{"compound": "the reaction CH2C(O)CHC* + O* → CHC(O)CHC* + OH* on Mo(110)", "method": "rev-vdW-DF2", "remark": "not checked against measurements", "reaction energy (each species adsorbed separately) [eV]": 1.13}
{"compound": "gaseous RuS⁺", "system": "sextet, cation of: ruthenium monosulfide", "method": "PBE0-D3(BJ)//ωB97X-D3(BJ)", "remark": "a ground state's spin is unsure", "electronic energy of the quartet relative to the sextet [eV]": 0.24}
{"compound": "hexafluoroacetylacetone (enol) adsorbed on hydroxylated monoclinic ZrO2(-111), with 4.5 bridging OH per nm²", "system": "coverage 0.75 per nm², reacted: split into C5HO2F6 (on Zr) and H (on O), 1 O-H bond opened", "method": "HSE06-D3//r2SCAN+rVV10", "remark": "not checked against measurements; other products may be lower", "reactive adsorption energy from the gas (negative if exothermic) [eV]": -2.03}
{"compound": "N on O's site in amorphous Ga-Zn oxide (Ga:Zn = 1:5)", "system": "at an O site originally bonded to Zn at 1.89 Å, Zn at 1.94 Å, Zn at 1.96 Å, Zn at 2.19 Å", "method": "DD-PBE0", "remark": "a learned potential made the glass; not checked against measurements, and a related check on crystals missed; one site in one model", "reaction energy of filling the O vacancy (negative if favourable) (from ½N2, charge 0 when empty and -1 when filled, Fermi level at the conduction band minimum) [eV]": 0.18, "reaction energy of filling the O vacancy (negative if favourable) (from ½N2, charge +2 when empty and -1 when filled, Fermi level at the conduction band minimum) [eV]": -1.44}
{"compound": "ScAl7N8 (scandium aluminum nitride)", "space_group": "Cm", "system": "substitutional C on the Sc site (C_{Sc}), an ordered alloy", "method": "DD-RSH-CAM", "distance from the C atom to its nearest neighbour, N (charge +1) [Å]": 1.56, "displacement of the C atom from the lattice site (charge +1) [Å]": 0.06, "distance from the C atom to its nearest neighbour, N (charge 0) [Å]": 1.47, "displacement of the C atom from the lattice site (charge 0) [Å]": 0.64, "distance from the C atom to its nearest neighbour, N (charge -1) [Å]": 1.57, "displacement of the C atom from the lattice site (charge -1) [Å]": 0.98}
{"compound": "tetragonal (P42/nmc) HfO2 with Yb on 18.8% of the cation sites and compensating vacancies on 4.69% of the O sites", "system": "stress-free, one quasi-random Hf26Yb6O61 cell", "method": "DFT (LDA)", "remark": "the same calculation in r2SCAN+rVV10 missed its lab check; the tetragonal cell is distorted, and is tetragonal only on average; nearer to cubic than to tetragonal", "mean static permittivity (at fixed strain)": 26.9, "lowest principal static permittivity (at fixed strain)": 24.5, "middle principal static permittivity (at fixed strain)": 25.8, "highest principal static permittivity (at fixed strain)": 30.3}
{"compound": "GaN (gallium nitride)", "system": "substitutional Sb on the Ga site (Sb_{Ga}), charge +1, spin 1/2, about C3v symmetry, nucleus: Ga with 4 N at 1.93 to 1.97 Å, 5.16 Å from the atom with the most spin, mean of 3 alike", "method": "DFT-HSE06", "quadrupole coupling eQVzz/h of ⁶⁹Ga [MHz]": 16.0, "field-gradient asymmetry η": 0.53, "net spin on the atom (in its Voronoi cell) [electrons]": 0.005, "net p spin on the atom (in its PAW sphere) [electrons]": 0.002, "net d spin on the atom (in its PAW sphere) [electrons]": 0.001}
{"compound": "InGaZnO4 in a low-density amorphous state at 4.75 g/cm³", "system": "Zn atom (bonded to 4 O; 2.45 Å from the defect) at an O vacancy holding one H (charge -1; as H on metal; the missing O was bonded to 2 In and 1 Zn; nearest metals In at 2.1 Å, In at 2.1 Å, Zn at 2.2 Å, Zn at 2.7 Å and Zn at 3.6 Å)", "method": "DFT-r2SCAN", "remark": "not checked against measurements; a learned potential made the glass; metals trap two of the electrons, and in HSE06 such forms are almost never as stable as charge +1; without the cell's charged background, about 0.2 eV higher per unit of positive charge; with the core hole its sign may differ", "initial-state Zn 1s binding-energy shift (relative to its element's mean in the defect-free film) [eV]": 0.14, "initial-state Zn 1s binding-energy shift (relative to the same atom without the defect) [eV]": -0.51}
{"compound": "B1 N1", "space_group": "F-43m", "system": "in shear on (111) along [1-10], other stresses relaxed", "method": "DFT-r2SCAN", "lowest phonon frequency (over a small supercell's wavevectors without the translations, negative if imaginary, at 28% shear strain) [THz]": 13.65}
{"compound": "Hf5Si3", "space_group": "P63/mcm", "method": "optB88-vdW//rev-vdW-DF2", "formation energy [eV per atom]": -0.67, "observed": "formation enthalpy -559 kJ/mol, or -0.724 eV/atom (298 K)"}
{"compound": "Al–acac cleavage in Al(N(CH3)2)(acac)* forming Al(N(CH3)2)* and acac* on the Al/Sc-terminated (111) surface of Al3Sc", "system": "acac: acetylacetonate", "method": "rev-vdW-DF2", "remark": "this method puts whole depositions too far uphill", "reaction energy (each species adsorbed separately) [eV]": 0.45}
{"compound": "gaseous GeEt⁺", "system": "singlet, cation of: ethylgermanium", "method": "ωB97X-D3(BJ)", "Hirshfeld charge on the Ge atom [e]": 0.78, "Hirshfeld charge on the ethyl ligand [e]": 0.22}
{"compound": "an isolated pair of neutral Mg and Cd atoms", "system": "lowest electronic state found, relative to the separate atoms", "method": "scalar-relativistic CCSD(T)", "remark": "not checked against measurements", "interaction energy (1.1 Å apart) [eV]": 66.79, "interaction energy (1.2 Å apart) [eV]": 43.88, "interaction energy (1.3 Å apart) [eV]": 29.66, "interaction energy (1.4 Å apart) [eV]": 20.64, "interaction energy (1.5 Å apart) [eV]": 14.70, "interaction energy (1.6 Å apart) [eV]": 10.63}
{"compound": "intermetallic Ca2MgPt2", "space_group": "Immm", "method": "r2SCAN + spin-orbit coupling", "remark": "not checked against measurements", "electron-phonon coupling constant λ": 0.240, "transport electron-phonon coupling constant λ_tr (along a)": 0.229, "transport electron-phonon coupling constant λ_tr (along b)": 0.253, "transport electron-phonon coupling constant λ_tr (along c)": 0.208, "logarithmic average phonon energy ω_log [meV]": 12.5}
{"compound": "H-capped InP(001)-2×2", "system": "neutral Ga atom on In's site, one H on each dimer, 1.39 nm² cell", "method": "RPBE//r2SCAN+rVV10", "remark": "r2SCAN+rVV10 missed its lab check", "segregation energy from the tenth atomic layer to the second atomic layer (negative if favourable) [eV]": 0.01, "segregation energy from the tenth atomic layer to the fourth atomic layer (negative if favourable) [eV]": -0.19, "segregation energy from the tenth atomic layer to the sixth atomic layer (negative if favourable) [eV]": 0.00, "segregation energy from the tenth atomic layer to the eighth atomic layer (negative if favourable) [eV]": -0.04}
{"compound": "a-In–Ga–Zn–O with cation ratio In:Ga:Zn = 3:1:1", "system": "Zn atom (bonded to 4 O; 3.42 Å from the defect) at an O vacancy holding one H (charge +1; as H on metal; the missing O was bonded to 2 In and 1 Zn; nearest metals In at 1.8 Å, Zn at 1.9 Å, In at 2.1 Å, In at 3.3 Å and Zn at 3.4 Å)", "method": "HSE06 on r2SCAN geometries", "remark": "such values missed their lab check; a learned potential made the glass; includes a lasting rearrangement of the glass", "quadrupole coupling C_Q of ⁶⁷Zn [MHz]": 31.1}
{"compound": "interstitial H in a non-crystalline In-Ga-Zn mixed oxide (In:Ga:Zn = 3:1:2 by moles of metal)", "system": "mean over sites", "method": "HSE06 (relaxed in HSE06)", "remark": "a learned potential made the glass; not checked against measurements", "lowest single-hop barrier (charge +1, the proton moves to another O) [eV]": 0.70}
{"compound": "amorphous HfO2", "system": "reaction Hf-O + HCl → Hf-Cl + H-O of one molecule with one Hf-O bond, at one 2.12 Å bond picked as typical, with the attacked Hf bonded to 7 O, and the leaving O to 4 Hf at angles of 97°, 103° and 104° to the bond", "method": "rev-vdW-DF2 on r2SCAN+rVV10 geometries", "remark": "the same calculation in r2SCAN+rVV10 missed its lab check on reaction energies; a learned potential made the glass; other bonds change too; the search is unsure in glasses with a metal; the molecule falls apart with no barrier; the attacked bond doesn't fully break; includes a lasting rearrangement of the glass", "reaction energy (from the free gas and the empty glass, negative if favourable) [eV]": 2.03}
{"compound": "4H-SiC", "space_group": "P63mc", "system": "vacancy–P complex (V_{Si}–P_{Si}), 4H polytype, charge -2, spin 1/2, on the hexagonal site of Si and the quasi-cubic site of Si, about C1 symmetry, nucleus: Si with 4 C at 1.83 to 1.91 Å, 1.83 Å from the atom with the most spin, the higher in isotropic coupling's size of 2 such", "method": "PBEsol on HSE06 geometries", "net spin on the atom (in its Voronoi cell) [electrons]": 0.016}
{"compound": "bare Ru(0001) slab", "system": "reaction Hf(OtBu)4 → C16H35HfO4* + H* (by C-H scission; Hf(OtBu)4 = tetrakis(tert-butoxo)hafnium) at a full inhibitor layer of acetylacetone (enol) (bound by Hacac → C5H7O2* + ½ H2; 2.5 per nm²), 1.57 nm² cell, gas at 10 Pa", "method": "transition-state theory on r2SCAN+rVV10", "remark": "not checked against measurements; assumes that the H is carried off; the inhibitors move aside, over an unknown barrier; with estimated vibrations", "log10 of the net rate per site in s⁻¹, ignoring competing reactions (150 °C)": -13.3, "log10 of the net rate per site in s⁻¹, ignoring competing reactions (250 °C)": -11.8, "log10 of the net rate per site in s⁻¹, ignoring competing reactions (350 °C)": -10.8}
{"compound": "one Cs atom on free-standing graphene with a divacancy whose 4 rim atoms are replaced by O", "system": "where it lands", "method": "r2SCAN+rVV10", "remark": "this method missed its lab check", "distance from the sheet's mid-plane [Å]": 2.29}
{"compound": "a-In–Ga–Zn–O with cation ratio In:Ga:Zn = 3:2:1", "system": "Ga atom (bonded to 4 O; to 5 O without the defect; 2.53 Å from the defect) at interstitial H (charge +1; as a hydroxyl; nearest metals Zn at 2.4 Å, Ga at 2.5 Å, In at 2.6 Å, In at 2.9 Å and Ga at 3.0 Å)", "method": "DFT-r2SCAN", "remark": "not checked against measurements; a learned potential made the glass; without the cell's charged background, about 0.2 eV higher per unit of positive charge; with the core hole its sign may differ", "initial-state Ga 1s binding-energy shift (relative to its element's mean in the defect-free film) [eV]": 0.11, "initial-state Ga 1s binding-energy shift (relative to the same atom without the defect) [eV]": 0.26}
{"compound": "(0001) face of beta-Si3N4 bearing 6.0 NH2 and 6.0 NH species per square nanometre", "system": "N atom (in C4H14HfN3; bonded to 2 C and Hf; one of 2 alike) of the adsorbed product of the step N-Hf(NMe2)3* + NH3 → N-Hf(NH2)(NMe2)2* + HNMe2 (earlier: Hf(NMe2)4 binds at N-H and loses NMe2 as HNMe2), coverage 0.67 per nm²", "method": "r2SCAN on r2SCAN+rVV10 geometries", "remark": "the product may have lower forms", "Bader charge of N (ground state) [e]": -1.27, "Bader charge of N (with the core hole, counting its charge) [e]": -1.19, "adsorbate's gain of Bader electrons with the core hole (which overstates the charge transfer)": 0.15, "range of the initial-state N 1s shifts over the like atoms (highest less lowest) [eV]": 0.27}
{"compound": "180° domain wall on the (110) plane in tetragonal KNbO3", "system": "at -2% biaxial strain across the polar axis", "method": "r2SCAN+rVV10", "remark": "not checked against measurements; the path didn't fully converge", "barrier for the whole wall to move one step [mJ/m²]": 113.1}